Computed values

Crystal; System; Method; Remark; S 2p XPS chemical shift vs. S on the O site (q = 0) [eV]; Initial-state term of ΔEB(S 2p) (reference: S on the O site, defect charge 0) [eV]; S 2p XPS shift due to final-state effects (referenced to sulfur substituting for oxygen in the 0 charge state) [eV]
β-Ga2O3; defect pair of N at the O position and S at the O position, charge +1, on the O site with 3 Ga at 1.84 to 1.94 Å, atom: S with 1 N at 1.73 Å and 3 Ga at 2.26 to 2.31 Å, part of the defect; r²SCAN ΔSCF; such values missed their lab check, which had only other elements; 2.87; 2.83; 0.04